Simulation summary

PBEsol+D3(BJ) predicts that orthorhombic GaAlSb2 in Pmn21 has a heat of formation of -0.03 eV atom⁻¹.
MACE-MPA-0 (machine-learned potential) gives rhombohedral V4Cr in R-3m (remark: without LO-TO splitting) an ω_max(Γ) of 293 cm-1.
DFT (r2SCAN) predicts that orthorhombic Ga3P2As in Pmn21 (in the Al3P2As lattice) has an average nearest-neighbor distance ⟨d_NN⟩ of 2.379 Å and an avg. NN distance at the Ga site (4 neighbors) of 2.399 Å.
SevenNet-0 (machine-learned potential) gives tetragonal RuNi2Al2Ge in I4/mmm a heat of formation of -0.54 eV atom⁻¹.
PET-OMat-S (machine-learned potential) gives tetragonal IrGe2 in I4/mcm a bulk elastic modulus of 149 GPa.
hybrid DFT (HSE06) predicts that orthorhombic KAuSe in Cmcm has a calculated band-gap energy of 2.79 eV.
WC gives orthorhombic Mg4ZnO5 in Immm (pressurized to 4 GPa) a volume of 9.3 Å3/atom.
BEEF-vdW gives orthorhombic NiGe in Pmmn an electronic density of states near the Fermi level (within about 0.2 eV) of 0.373 states/eV per atom, an average Fermi velocity of 4.801 10⁵ m/s, a direction-averaged Drude plasma frequency of 4.678 eV and a (ρλ)_avg over directions of 13.29 10⁻¹⁶ Ω m².